amorphous indium-zinc oxide (1:3 In:Zn), O atom (bonded to 1 In and 3 Zn; 3.47 Å from the defect) at an O vacancy (charge 0; the missing O was bonded to 1 In and 3 Zn; nearest metals Zn at 1.7 Å, Zn at 1.8 Å, In at 2.0 Å, Zn at 2.4 Å and In at 3.3 Å)
functional: r²SCAN
remark: not checked against measurements; a learned potential made the glass; with the core hole its sign may differ
initial-state ΔBE(O 1s) vs. the O mean in the defect-free film: -0.12 eV
initial-state O 1s core-level shift (CLS) from the same atom's binding energy in the pristine structure: -0.04 eV

InGaZnO4 in the amorphous state, O atom (bonded to 2 In and 1 Ga; 3.62 Å from the defect) at interstitial H (charge +1; as a hydroxyl; nearest metals Zn at 2.4 Å, Zn at 2.5 Å, Zn at 2.6 Å, In at 2.7 Å and Zn at 2.9 Å)
functional: r²SCAN
remark: such values missed their lab check; a learned potential made the glass; includes a lasting rearrangement of the glass
electric quadrupole coupling constant C_Q of the O-17 nucleus: -4.71 MHz
quadrupolar asymmetry parameter η_Q: 0.88

gas-phase electron-impact dissociative ionization WF4Cl + e⁻ → F⁺ + WF3Cl + 2e⁻
functional: B2GP-PLYP-D3(BJ)//ωB97X-D3(BJ)
remark: not checked against measurements; a ground state's spin is unsure
E_th (thermochemical, 0 K): 22.21 eV

amorphous multicomponent oxide with In, Ga and Zn cations in a mole ratio of 3:1:1, O atom (bonded to 4 In; 2.83 Å from the defect) at an O vacancy (charge 0; the missing O was bonded to 3 In; nearest metals In at 1.7 Å, In at 2.0 Å, In at 2.6 Å, Zn at 3.3 Å and In at 3.6 Å)
functional: r²SCAN
remark: not checked against measurements; a learned potential made the glass; with the core hole its sign may differ
initial-state ΔBE(O 1s) vs. the O mean in the defect-free film: 0.37 eV
initial-state O 1s core-level shift (CLS) from the same atom's binding energy in the pristine structure: 0.19 eV

clean Ru(0001) surface, O atom (in C9H9O3Ru; bonded to C; one of 3 alike) of the adsorbed product of the step Ru(dmbd)(CO)3 → C9H9O3Ru* + H* (Ru(dmbd)(CO)3 dissociates at a C-H bond of one of the diene's methyls; dmbd = 2,3-dimethylbutadiene), at a coverage of 0.99/nm²
functional: PBEsol ΔSCF on r2SCAN+rVV10 geometries
remark: not checked against measurements; the product may have lower forms; a charge-transfer final state, so the main line may lie higher
E_B(O 1s) + φ(adsorbate-free surface) − E_B(O 1s of gaseous Ru(dmbd)(CO)3, site bonded to C): -0.70 eV

monoclinic HfO2 [P21/c], F on O's site next to a vacancy of O, on the O site with 4 Hf neighbours at a mean 2.20 Å and the O site with 3 Hf neighbours at a mean 2.08 Å, net spin 0 μB at charge -1 and 1 μB at charge -2
functional: r²SCAN
remark: one charge would lose its carrier to a band
generalized coordinate change ΔQ, charge states -1/-2: 2.31 amu^½ Å
largest single-atom relaxation between charge states -1 and -2: 0.16 angstrom

Al6Re [Cmcm]
functional: r2SCAN+SOC
remark: not checked against measurements
e-ph coupling constant: 0.450
electron–phonon transport coupling parameter λ_tr for current along a: 0.435
b-axis transport EPC constant: 0.451
c-axis transport electron–phonon coupling constant: 0.505
ω_log: 19.6 meV

B-doped SiGe (F-43m, 2.2×10²⁰ cm⁻³, 0.926% of Si sites substituted), non-SOC calculation, ordered alloy host at its undoped r2SCAN lattice constants, periodic neutral impurity array
functional: r²SCAN
remark: not checked against measurements
hole–dopant scattering potential (rms matrix element × cell volume) for states 0.38 Å⁻¹ apart and 0.14 eV from the band edge: 43 eV Å³

the reaction Ir(C2H5)(CO)3* + H* → Ir(CO)3* + C2H6* on IrAl(110)
functional: non-spin-polarized r2SCAN+rVV10//rev-vdW-DF2
remark: the same calculation in rev-vdW-DF2 missed its lab check; these minima needn't be the lowest
forward energy barrier measured from the nearest reactant-side minimum along the reaction path: 0.438 eV
reverse barrier height measured from the first local minimum past the saddle point: 1.053 eV

pristine (100) surface of TiN, reaction Ru(EtCp)(dmpd) → C14H19Ru* + H* (by C-H scission, with the H going to the surface's N; Ru(EtCp)(dmpd) = (2,4-dimethylpentadienyl)(ethylcyclopentadienyl)ruthenium), 1.16 nm² of surface per supercell
functional: r2SCAN+rVV10
remark: not checked against measurements
ΔE_r for forming the adsorbed products from the non-interacting reactants: -0.44 eV

amorphous Al2O3 with 7.2 OH per nm², reaction O-H* + HfI4 → O-HfI3* + HI, 1.11 nm² cell
functional: r2SCAN+rVV10
remark: one patch of a glass that a learned potential made; other bonds change too; the slab has a lower form
Hf–O bond length of the newly formed bond in the product: 1.86 angstrom

the aqueous cleavage of the Ge-Ge bond of GeH2(OH)-GeH3 (a cluster model of germanium) by HF, 3 further explicit waters, etchant at 1 mol/L, associative path
functional: LC-ωPBE-D3(BJ)/SMD//B3LYP-D4
remark: this method missed its lab check; the change with temperature is unreliable; ωB97M-V's barriers for Ge and SiGe are far above those from measured etch rates
decadic logarithm of the Eyring–Polanyi rate per bond in s⁻¹ at 80 °C with etchant at 1 mol dm⁻³: -12.0

methyl-terminated amorphous SiO2 with residual OH (2.8 Si-CH3 and 1.4 OH per nm²), a model of SiOCH, reaction [C4H12NSi]* + Ru(tmm)(CO)3 → [C4H12NSi]Ru(tmm)(CO)2* + CO (Ru(tmm)(CO)3 = tricarbonyl(trimethylenemethane)ruthenium) at a full inhibitor layer of bis(dimethylamino)dimethylsilane (bound by SiMe2(NMe2)2 + H* → SiC4H12N* + C2H7N; 0.7 per nm²), cell footprint 1.45 nm², gas pressure set to 10 Pa
functional: transition-state theory on optB88-vdW//r2SCAN+rVV10
remark: not checked against measurements; an unconfirmed saddle; one patch of a glass that a learned potential made; the slab may have a lower form; with estimated vibrations
log10 of the net rate per site in s⁻¹ at 150 °C, for this reaction in the absence of competing ones: -15.3
log10 of the net rate per site in s⁻¹ at 250 °C, for this reaction in the absence of competing ones: -12.5
log10 of the net rate per site in s⁻¹ at 350 °C, for this reaction in the absence of competing ones: -10.6

isolated neutral Cd–In diatomic system, lowest state found, impact parameter b = 0, vs. E_cm
functional: scalar-relativistic Hartree-Fock
remark: not checked against measurements
closest-approach distance at 1 eV: 2.462 angstrom
closest-approach distance at 3 eV: 2.157 angstrom
closest-approach distance at 10 eV: 1.817 angstrom
closest-approach distance at 30 eV: 1.529 angstrom
closest-approach distance at 100 eV: 1.243 angstrom
closest-approach distance at 300 eV: 0.979 angstrom

the aqueous oxidation of the Si-Si bond of SiH2(SiH3)-SiH3 (a cluster model of silicon) by H2O2 with F⁻, 3 further explicit waters, etchant at 1 mol/L, its parts already together, multistep oxidation
functional: LC-ωPBE-D3(BJ)/SMD//B3LYP-D4
remark: this method missed its lab check
Gibbs energy change ΔG for forming the prereaction complex from the separated reactants at 25 °C: 22.1 kJ/mol
ΔG‡(TS1) relative to separated reactants (Si–O formation + 2 H transfers, 25 °C): 81.2 kJ/mol
free energy of the intermediate before bond cleavage with respect to the isolated reactants at 25 °C: 81.3 kJ/mol
G(TS2) − G(separated reactants) at 25 °C (TS2: Si–O formation, Si–Si and O–O cleavage, 4 H transfers): 129.8 kJ/mol
Gibbs free energy change from the separated reactants to the product complex at 25 °C: -464.0 kJ/mol

amorphous Si3N4 with 4.3 NH2 and 4.3 NH per nm², methoxo(methyl)bis(methylcyclopentadienyl)hafnium adsorbed on a full inhibitor layer of acetylacetone (enol) (bound by Hacac + NH2* → C5H7O2* + NH3; 3.4 per nm²), 1.16 nm² cell, gas at 10 Pa
functional: transition-state theory on r2SCAN+rVV10
remark: not checked against measurements; one patch of a glass that a learned potential made; the slab has a lower form; with estimated vibrations
common logarithm of the fraction of sites occupied by the intact molecule at equilibrium at 250 °C, disregarding reactions: -8.0